[r2SCAN] Sc2AlSi2 in C2/m, Ge substituting for Si, 1 in 12: lattice constant a = 6.786 Å, lattice constant b = 8.076 Å, lattice constant c = 3.935 Å, mean distance from the doped site to its 9 nearest neighbours = 2.740 Å, change in volume per atom = 0.452 %
[r2SCAN+D3(BJ)-ATM] barium bismuth oxyborate (BaBiBO4) in C2/m: electron effective mass = 0.77 m_e
[r2SCAN] Fe3Ge in Pm-3m, cobalt-on-iron substitution, 1 in 24: density of states within about 0.4 eV of the Fermi level = 0.463 states/eV per atom, spin polarisation near the Fermi level = -13.27 %, net spin moment of the cell = 62.4 μB, largest spin moment on one atom = 2.778 μB
[r2SCAN] Pd13Te3 in Fd-3m: density of states within about 0.4 eV of the Fermi level = 0.546 states/eV per atom
[PET-OMat-S (machine-learned potential)] Rh4Ni in Immm, (001) surface, 13.2 Å film: surface energy = 2.32 J/m2
[HSE06] ordered CdS0.75Te0.25 in Cm: computed widest gap near the Fermi level = 1.291 eV, computed gap between filled and empty levels = 1.291 eV
[r2SCAN] ordered In0.5Ga0.5BAs2 in P1: hole mass (harmonic mean over directions) = 0.157 m_e
[r2SCAN+D4] ordered InSe0.75S0.25 in P6_3mc: computed widest gap near the Fermi level = 0.943 eV, computed gap between filled and empty levels = 0.943 eV
[r2SCAN] In4GaAs4Sb in I-4m2: lattice constant a = 4.328 Å, lattice constant c = 30.52 Å, density = 5.522 g/cm³, mean distance to the nearest neighbour = 2.624 Å, shortest distance between two atoms = 2.527 Å
[PBEsol] Ti3FeAl3Si2 in P31m, neutral Fe-on-Ti antisite, 27-atom cell, from the pure elements: formation energy = 1.71 eV
[PBEsol] BiInMg14 in P-6m2, neutral magnesium vacancy (next to 1 Bi, 1 In and 10 Mg), 48-atom cell (remark: doubtful): density of states within about 0.4 eV of the Fermi level = 0.417 states/eV per atom
[r2SCAN] In6Rh5 in Immm: volume = 17.6 Å³/atom